When a vacuum-separated ZrO2 (100) slab containing 2 cation planes and constructed from the non-centrosymmetric orthorhombic structure (space group Pca2_1) (top and bottom surfaces each with 2 adsorbed H2O per 26 Å² cell, polar direction c) is calculated with HSE06 on r2SCAN+rVV10 geometries (remark: not checked against measurements; sensitive to the arrangement of H), the absolute vacuum-level difference between the two surfaces is 0.00 eV.
We ran optB88-vdW//r2SCAN+rVV10 on the reaction [C6H5N]H* + SiH3(NiPr2) → [C6H5N]SiH3* + HNiPr2 (SiH3(NiPr2) = (diisopropylamino)silane) at a full inhibitor layer of aniline (bound by aniline → C6H6N* + ½ H2; 5.4 per nm²), less one molecule per cell, on bare Cu(111) (1.48 nm² cell) (remark: not checked against measurements; other bonds change too) and found that its energy of the adsorbed products relative to the separated reactants is 0.94 eV and its reaction energy from the separated reactants to the separated products is 1.57 eV.
When the splitting of adsorbed CH3N into adsorbed CH3 and one nitrogen adatom on the silicon-terminated (10-11) plane of hexagonal MoSi2 is calculated with rev-vdW-DF2 (remark: this method missed its lab check), the activation energy from the adsorbed reactant is 2.17 eV.
We ran RPBE//rev-vdW-DF2 on an adlayer of acac on Ni(111) (0.85 nm² cell, acac: acetylacetonate) (remark: not checked against measurements) and found that its average formation energy per adsorbate at a coverage of 1.2 nm⁻², relative to gas-phase CH4, H2O and H2 is 6.91 eV, its average formation energy per adsorbate at a coverage of 2.4 nm⁻², relative to gas-phase CH4, H2O and H2 is 7.14 eV, its average formation energy per adsorbate at a coverage of 3.5 nm⁻², relative to gas-phase CH4, H2O and H2 is 7.53 eV and its average formation energy per adsorbate at a coverage of 4.7 nm⁻², relative to gas-phase CH4, H2O and H2 is 7.77 eV.